Y3NiAlS7 (P63, No. 173), -1% biaxial strain in the (0001) plane by DFT-PBE (remark: not the ground state; doubtful) -> largest local magnetic moment (spin contribution) 0.142 μ_B
rock-salt MgSe (Fm-3m) by r2SCAN+D3(BJ) -> E − EZB -32.74 meV/atom
GaAl3N4 (P-43m) by DFT (LDA) (remark: doubtful: the result may have an error that comes from the set-up or the analysis) -> conduction-band effective mass 0.44 m_e
Re2S2SeTe (P3m1) by PBE+D3(BJ) -> enthalpy of formation -0.17 eV/atom